First-principles data

Compound; Symmetry; Theory; Remark; Magnetic moment [μB/atom]
KU2O6; I4/mmm; r2SCAN+U; the magnetic order is undecided; 0.1
Zr2As; C2/m; r2SCAN meta-GGA; -; 0.0
CuNiO(SO4); C2/c; r2SCANh; -; 0.0
Na2HgSnSe4; I-4; HSE06 hybrid DFT; -; 0.0
Ac2NiFeO6; R-3; r2SCAN+U; -; 0.6
Mn2PdF6; P-31m; r2SCAN+U; -; 0.9
Mg2Zn3S5; C2; r2SCAN meta-GGA; -; 0.0
Ag5Cu3S4; Pmm2; r2SCANh; -; 0.0
La8(CN2)11I2; Imm2; r2SCAN+rVV10; -; 0.0
W3CoB; Cmcm; r2SCAN meta-GGA; -; 0.4
LiLuO2; I4_1/amd; PBE0; -; 0.0
AgFe2AsO6; C2; GGA-PBE; -; 0.0